Simulation summary

Formula	Space group	Method	Remark	Formation energy from the elements [eV per atom]
PtZrSnSe6	P312	vdW-DF-cx	doubtful: it includes the strain energy of another functional's geometry	-0.64